Calculated properties

DFT-r2SCAN run on ordered Zr0.25Ti0.5Hf0.25N [P4mm, #99], at the lattice parameters of ZrTi2NbN4 finished: electronic density of states near the Fermi level (within about 0.2 eV) = 0.370 states/eV per atom
optB88-vdW run on RuLu [Pm-3m, #221] finished: electronic density of states near the Fermi level (within about 0.2 eV) = 1.022 states/eV per atom, Fermi-surface average of vF = 4.917 10⁵ m/s
DFT-r2SCAN run on Zn5Sr [P6/mmm, #191] finished: electronic density of states near the Fermi level (within about 0.2 eV) = 0.352 states/eV per atom, Drude plasma energy ħω_p averaged over directions = 6.014 eV, ωp (basal plane) = 5.644 eV, unscreened plasma frequency along c = 6.693 eV, mean ρ0 × λ over crystal directions = 12.50 10⁻¹⁶ Ω m², basal-plane ρλ = 13.36 10⁻¹⁶ Ω m²
PW91 run on AlLiGe [P4/nmm, #129] (remark: doubtful) finished: electronic density of states near the Fermi level (within about 0.2 eV) = 0.162 states/eV per atom
revTPSS run on SnPd2Sc [Fm-3m, #225], at the lattice parameters of YPd2Sn finished: electronic density of states near the Fermi level (within about 0.2 eV) = 0.500 states/eV per atom, Fermi-surface average of vF = 5.040 10⁵ m/s
RPBE+SOC run on kotulskite (palladium monotelluride), (0001) biaxial strain, ε∥ = +1.5%, ε⊥ = 0 finished: electronic density of states near the Fermi level (within about 0.2 eV) = 0.523 states/eV per atom, Fermi-surface average of vF = 5.405 10⁵ m/s
DFT-r2SCAN run on RuMoSi [F-43m, #216] finished: electronic density of states near the Fermi level (within about 0.2 eV) = 0.152 states/eV per atom, Fermi-surface average of vF = 3.384 10⁵ m/s
DFT-PBE run on Zn3In2 [R-3m], on the lattice of Li3In2 finished: electronic density of states near the Fermi level (within about 0.2 eV) = 0.396 states/eV per atom
DFT-PBEsol run on B2 CoAl [Pm-3m] finished: electronic density of states near the Fermi level (within about 0.2 eV) = 0.419 states/eV per atom, Drude plasma energy ħω_p averaged over directions = 4.035 eV, mean ρ0 × λ over crystal directions = 17.04 10⁻¹⁶ Ω m², ωp (basal plane) = 3.995 eV, unscreened plasma frequency along c = 3.993 eV, basal-plane ρλ = 17.16 10⁻¹⁶ Ω m²
DFT-PBE run on fcc lanthanum [Fm-3m, #225], +1% biaxial strain parallel to (001) finished: electronic density of states near the Fermi level (within about 0.2 eV) = 1.963 states/eV per atom, Fermi-surface average of vF = 4.016 10⁵ m/s, Drude plasma energy ħω_p averaged over directions = 5.207 eV, ωp (basal plane) = 5.205 eV, unscreened plasma frequency along c = 5.212 eV, mean ρ0 × λ over crystal directions = 8.046 10⁻¹⁶ Ω m²
DFT-PBEsol run on Zn2Na [Fd-3m, #227] finished: electronic density of states near the Fermi level (within about 0.2 eV) = 0.310 states/eV per atom
DFT-r2SCAN run on CsCl-type AuY finished: electronic density of states near the Fermi level (within about 0.2 eV) = 0.512 states/eV per atom, Fermi-surface average of vF = 6.966 10⁵ m/s